Simulation summary

Formula; Symmetry; Theory; DOS at EF [per eV per atom]
rhodium telluride (Rh3Te8); R-3, no. 148; r²SCAN+rVV10; 0.30
NbAu8Al2 intermetallic; C2/m, no. 12; r²SCAN; 0.40
Sc5Ru3 intermetallic; P63/mcm, no. 193; r²SCAN; 0.67
gadolinium nickel oxide (GdNiO3); R-3c, no. 167; r²SCAN+U; 0.11
B2 In1 Mg1 O6; R-3, no. 148; r²SCAN; 0.31
YZnSn2 intermetallic; P4/mmm, no. 123; r²SCAN; 0.47
Y4SnBi2 intermetallic; I-42d, no. 122; r²SCAN+rVV10; 0.40
Mn3Pd2Au6 intermetallic; C2/m, no. 12; r²SCAN; 0.28
Y3Zn2Al intermetallic; P4/mmm, no. 123; r²SCAN; 0.72
CaRuIrGa2; P4/nmm; r²SCAN; 0.45
Ta2Rh5Ga intermetallic; Pbam, no. 55; r²SCAN; 0.13
Y6Co2Au intermetallic; Immm, no. 71; r²SCAN; 0.72
AgZn6Al3 intermetallic; P-3m1, no. 164; r²SCAN; 0.25
LaNiCuSn2 intermetallic; P4/nmm, no. 129; r²SCAN; 0.48
hafnium niobium germanide (HfNb2Ge); Cmcm, no. 63; r²SCAN; 0.54
YSc4In5; P4/mmm; r²SCAN; 0.57